Formula, Symmetry, System, Functional, Result
BaZn4Se5, "P-4m2, No. 115", "wavelength: 355, thickness: 2000, diameter: 80, bias: 5, gap: HSE06, bands: semilocal", AMSET (on r²SCAN's bands), mobility of electrons in the photodiode 28.5 cm²/(V s); mobility of holes in the photodiode 14.4 cm²/(V s)
CsKZn2As2, P-3m1, "wavelength: 630, thickness: 600, diameter: 10, bias: 0.5, gap: HSE06, bands: semilocal", "a photodiode's simulation (drift-diffusion, with HSE06's gap and AMSET on r²SCAN's bands)", photodiode bandwidth 35.26 GHz; quantum efficiency at 630 nm 100 %; bandwidth-efficiency product 35.17 GHz; saturation current density 3399.2 A/cm²